{"formula": "LN", "sg": "R3c", "case": "LiNbO3 prototype, isotropic in-plane tensile strain in (11-20), out-of-plane dimension relaxed", "xc": "DFT-r2SCAN", "remark": "past the first instability in r2SCAN", "bond distance r_Li–O (bond with the largest elongation, ε_biaxial = 8%) [angstrom]": 2.581, "bond distance r_Li–O (bond with the largest elongation, ε_biaxial = 10%) [angstrom]": 2.815, "bond distance r_Li–O (bond with the largest elongation, ε_biaxial = 12%) [angstrom]": 3.000, "bond distance r_Li–O (bond with the largest elongation, ε_biaxial = 13.3%) [angstrom]": 3.101, "bond distance r_Li–O (bond with the largest elongation, ε_biaxial = 14%) [angstrom]": 3.170, "bond distance r_Li–O (bond with the largest elongation, ε_biaxial = 15%) [angstrom]": 3.272}